DFT results

Compound, Symmetry, Method, Real part of the refractive index at 589 nm with the electric field perpendicular to c, Refractive index for 589 nm light polarised parallel to the c-axis
RbBi(SO₄)₂, R3̄, r2SCAN shifted to the HSE06 gap + spin-orbit coupling, 1.77, 1.79